DFT results

Calculations on cubic N4ScZr3 (space group Pm-3m, No. 221) with GGA-PBE yield an energy of mixing from ZrN and ScN in the Fm-3m structure of -29.16 meV/atom.